Simulation summary

* amorphous 2:1:2 indium-gallium-zinc oxide, O atom (bonded to 2 In and 1 Zn; 3.11 Å from the defect) at an O vacancy (charge 0; the missing O was bonded to 2 In and 1 Zn; nearest metals In at 1.7 Å, In at 1.9 Å, Zn at 2.0 Å, Zn at 2.9 Å and Ga at 3.6 Å): DFT-r2SCAN (remark: such values missed their lab check; a learned potential made the glass) ¹⁷O NMR quadrupolar coupling parameter C_Q 4.46 MHz, electric-field-gradient (EFG) asymmetry η 0.22
* α-aluminum oxide, nitrogen-zinc pair (N<sub>O</sub>–Zn<sub>Al</sub>), charge +1, spin 1/2, about C1 symmetry, nucleus: Zn with 4 O at 1.84 to 2.01 Å and 1 N at 2.22 Å, part of the defect, 2.22 Å from the atom with the most spin: DFT-HSE06 (remark: this charge is never the stable one; the isotropic part lacks core polarization) isotropic part of the zinc-67 hyperfine coupling -16.4 MHz, b(⁶⁷Zn) (hyperfine convention A∥ = a + 2b) -2.99 MHz
* cobalt monosilicide (CoSi) (P2<sub>1</sub>3, cubic), interstitial phosphorus atom (P<sub>i</sub>), most stable site, P takes a site of Si and pushes that atom out, P next to 6 Co and 2 Si, one Si atom moved from its own site to a site of Co, host Co displaced off the lattice sites: DFT-r2SCAN P LVM energy (lowest of 3 modes, fixed host) 34 meV, P LVM energy (middle of 3 modes, fixed host) 43 meV, energy of the highest of the three local vibrational modes of P in a frozen host lattice 70 meV
* amorphous-state HfF<sub>4</sub>, ligand transfer F* + CCl4 → Cl* + CFCl3, which hands Cl to a top Hf atom (originally bonded to 6 F), 1.39 nm² cell: ωB97M-V//r2SCAN+rVV10 (remark: not checked against measurements; one site of one small amorphous model) E<sub>ads</sub> of the reactant prior to reaction (more negative = stronger binding) -0.49 eV, E<sub>rxn</sub>, isolated reactants to isolated products -0.04 eV, reaction energy to the adsorbed products, referenced to the separated reactants, excluding desorption -0.31 eV, reaction energy of the product desorption step 0.27 eV
* CH<sub>3</sub>OH* → CH<sub>3</sub>O* + H* step on the (111) facet of Ir precovered with 1.9 hfac per nm², 1.61 nm² cell, hfac: hexafluoroacetylacetonate: harmonic transition-state theory on RPBE//rev-vdW-DF2 (remark: the barrier may be too high, as the path starts above the reactants' lowest state) log₁₀(k_−1/s⁻¹), reverse step, per site with θ = 1 for each reacting adsorbate, T = 300 °C 5.0
* clean c-TaN(100) with a distorted structure, surface Ta atom (bonded to 5 N, and to Cl of the adsorbate; 0.6 Å below the adsorbate-free surface's top heavy atom; one of 3 alike) beside reacted InCl3 (split into Cl2In (on Ta) and Cl (on Ta)), coverage 0.65 per nm²: r2SCAN ΔSCF on r2SCAN+rVV10 geometries (remark: its lab check passed, but had no case like this; the thin slab distorts; the surface is metastable, as it has a lower form; the slab is probably too thin, so it may be 0.4 eV off; its calibration, in a metal, may not carry over; other products may be lower) BE(Ta 4f7/2) relative to the Fermi edge with single-line experimental calibration 24.09 eV
* the reaction SiH2Cl2* → SiH2Cl* + Cl* on Si-terminated IrSi(011) (axes b < a < c) precovered with 7.6 Si per nm², 1.57 nm² cell: RPBE//rev-vdW-DF2 (remark: the clean surface's value is doubtful; it binds differently on the clean surface) E<sub>TS</sub>(covered) − E<sub>TS</sub>(clean), both relative to the gas phase 0.62 eV
* bare β-Ga2O3(010), surface Ga atom (bonded to H and 3 O; 0.1 Å above the adsorbate-free surface's top heavy atom) beside reacted GeH4 (split into GeH3 (on O) and H (on Ga)), coverage 0.73 per nm²: r2SCAN ΔSCF on r2SCAN+rVV10 geometries (remark: its lab check passed, but had no case like this; the surface is metastable, as it has a lower form; other products may be lower) Ga 2p3/2 core-level shift with respect to the substrate line -0.05 eV, initial-state contribution to the Ga 2p3/2 core-level shift relative to the substrate peak 0.03 eV, final-state contribution to the Ga 2p3/2 core-level shift relative to the substrate peak -0.08 eV
* bimolecular gas-phase exchange MoH<sub>3</sub>Cl + SiH<sub>4</sub> → MoH<sub>4</sub> + SiH<sub>3</sub>Cl: ωB97M-V//ωB97X-D3(BJ) (remark: not checked against measurements) enthalpy change from reactants to products at 298 K 70.2 kJ mol⁻¹, ΔG<sub>r</sub> at 1 bar and 100 °C 71.2 kJ mol⁻¹, ΔG<sub>r</sub> at 1 bar and 200 °C 71.5 kJ mol⁻¹, ΔG<sub>r</sub> at 1 bar and 300 °C 71.8 kJ mol⁻¹, ΔG<sub>r</sub> at 1 bar and 400 °C 72.1 kJ mol⁻¹
* copper (Cu) (Fm-3m, cubic), Mn_Cu-O_i pair, 108-site supercell, 1.90 Å apart, sharing 4 host neighbours, O beside 5 Cu: PBEsol on rescaled r2SCAN geometries (remark: not checked against measurements) binding energy of the complex (positive if association is favoured) 0.531 eV
* amorphous Ga-Zn oxide (Ga:Zn = 1:2), Zn atom (bonded to 4 O; 2.81 Å from the defect) at interstitial H (charge +1; as a hydroxyl; nearest metals Zn at 2.5 Å, Zn at 2.5 Å, Zn at 2.5 Å, Zn at 2.8 Å and Zn at 2.8 Å): HSE06 on r2SCAN geometries (remark: such values missed their lab check; a learned potential made the glass) ⁶⁷Zn quadrupolar coupling constant C_Q -21.9 MHz
* clean monoclinic HfO<sub>2</sub>(001), ordered monolayer of the alcohol C10H5F17O (R-OH → RO* + H*, R = 1H,1H,2H,2H-perfluorodecyl, H* on a surface anion), 1.9 molecules per nm², 1 per cell: optB88-vdW on rev-vdW-DF2 geometries (remark: not checked against measurements; the surface may rebuild to a lower form; the reference surface relaxed to a lower form) monolayer formation energy per molecule from the uncoated substrate and the vapor (negative values favorable) -3.57 eV
* gaseous AlMe2(CH2Ph), name: (benzyl)dimethylaluminium: CCSD(T)//ωB97X-D3(BJ) (remark: not checked against measurements) adiabatic electron affinity 0.26 eV, negative-ion vertical detachment energy 0.96 eV
* zircon (ZrSiO<sub>4</sub>), fluorine atom occupying an oxygen lattice site (F<sub>O</sub>), charge 0, spin 1/2, about Cs symmetry, nucleus: Zr with 8 O at 2.12 to 2.31 Å, 3.63 Å from the atom with the most spin: PBEsol on HSE06 geometries (remark: not checked against measurements; this charge is never the stable one) C<sub>Q</sub>(⁹¹Zr) -22.8 MHz
* the gas-phase ligand exchange TaH2I3 + SiH4 → TaH3I2 + SiH3I: PBE0-D3(BJ)//ωB97X-D3(BJ) (remark: not checked against measurements) enthalpy change from reactants to products at 298 K 80.3 kJ mol⁻¹
* Al(EtCp)Cl2 adsorbed on Al/Ru-terminated RuAl(110): rev-vdW-DF2 (remark: this method missed its lab check on binding energies; an adsorbate's ring lies on the surface, and has nearly left its metal) free energy of adsorption with harmonic vibrational contributions at 200 °C and 10 Pa -1.99 eV, free energy of adsorption with harmonic vibrational contributions at 300 °C and 10 Pa -1.68 eV, free energy of adsorption with harmonic vibrational contributions at 400 °C and 10 Pa -1.37 eV